Simulation summary

formula & theory & energy relative to the anatase structure [meV/atom] \\
\hline
titanium(IV) oxide-B & Buckingham (force field) & 53.23 \\